Ni5GaSe2, neutral selenium-site vacancy in a sheet, 32-atom host supercell
functional: HSE06
theoretical occupied-unoccupied gap: 0.000 eV

Th3P4-type zirconium(IV) nitride, ruthenium atom occupying a zirconium lattice site, 1 of 12 replaced
functional: HSE06
theoretical occupied-unoccupied gap: 0.885 eV